Computed values

[r2SCAN] alpha-dititanium trioxide: energy of formation = -3.18 eV/atom; vs experiment: formation enthalpy = -1518 kJ/mol (298 K)
[PBEsol] hcp zirconium: mean surface energy of the equilibrium shape = 1.812 J/m², share of the equilibrium shape on its main form of face = 43 %, flatness of the equilibrium shape = 1, elongation of the equilibrium shape = 1.05, sphericity of the equilibrium shape = 0.98, formation energy of a 5 nm particle = 0.312 eV per atom; vs experiment: mean surface energy = 1.9 J/m² (α (hcp))
[r2SCAN] monoclinic Ca7Cu16MoS16 in C2/m, #12 (remark: the magnetic order is undecided): net moment = 0.10 μB/atom
[r2SCAN] Mg2Rh3Si in Cmmm, (100) surface: work function = 4.44 eV
[r2SCAN] orthorhombic La2GaTe in Cmcm, #63: net moment = 0.00 μB/atom
[r2SCAN] cubic disilver oxide, spin-unpolarized: theoretical least direct gap = 0.24 eV; vs experiment: Ag2O (Pn-3m): band gap = 1.2 eV (300 K)
[r2SCAN] tetragonal spinel nickel rhodite: density = 7.19 g/cm³, cohesive energy = 4.73 eV/atom
[the study of a defect (r2SCAN, against HSE06's band edges)] bixbyite diindium trioxide in Ia-3, #206, Fe_In: defect's formation energy in mid-gap, under the growth that favours it = 0.60 eV